According to r²SCAN, the Si-terminated fluorite NiSi2(111) / 4 atomic planes of hcp Ru(0001) / Si-terminated fluorite NiSi2(111) junction (stack listed bottom to top, 7:13:7 surface unit cells, maximum strain 2.2%, twist between close-packed rows of successive crystals 5° then 5°, leads aligned) (remark: an idealized interface) has a net Bader charge per area of the lower NiSi2 of 2.5 e/nm², a net Bader charge per area of the Ru of -5.1 e/nm² and a net Bader charge per area of the upper NiSi2 of 2.5 e/nm².
According to r²SCAN, the Si-terminated fluorite NiSi2(111) / 7 atomic planes of Ta-terminated rock-salt TaN(111) / Si-terminated fluorite NiSi2(111) junction (stack listed bottom to top, 3:4:3 surface unit cells, maximum strain 3%, twist between close-packed rows of successive crystals 30° then 30°, leads aligned) (remark: an idealized interface) has a net Bader charge per area of the lower NiSi2 of -3.9 e/nm², a net Bader charge per area of the TaN of 7.9 e/nm² and a net Bader charge per area of the upper NiSi2 of -3.9 e/nm².
According to r²SCAN, the Si-terminated fluorite NiSi2(111) / 7 atomic planes of N-terminated rock-salt TiN(111) / Si-terminated fluorite NiSi2(111) junction (listed from the bottom up, matched at 7:12:7 surface cells, strained by up to 1.9%, each crystal's close-packed rows turned from the last one's by 11° then 11°, the two leads aligned) (remark: an idealized interface) has a net Bader charge per area of the lower NiSi2 of 11.0 e/nm², a net Bader charge per area of the TiN of -22.0 e/nm² and a net Bader charge per area of the upper NiSi2 of 11.0 e/nm².